* orthorhombic Y₂Rh₂Ir₃B₄ (Fmmm): r2SCAN meta-GGA E_f -0.85 eV per atom
* monoclinic Sr₃CaBr₆Cl₂ (C2/m): r2SCAN+rVV10 E_f -2.46 eV per atom
* trigonal TlAlW₂O₈ (P3̄m1): r2SCAN meta-GGA E_f -2.36 eV per atom
* trigonal HfPd₃Al₂ (P3̄m1): r2SCAN meta-GGA E_f -0.83 eV per atom